N2O on Mo(110) with one threefold-hollow O per two surface Mo atoms in a (2×1) arrangement (associative (non-dissociative) adsorption at 0.89 nm⁻²) was studied in rev-vdW-DF2 (remark: at best metastable, as a reacted form is lower in r2SCAN+rVV10), where its shortest adsorbate–surface N–Mo distance equals 2.06 Å.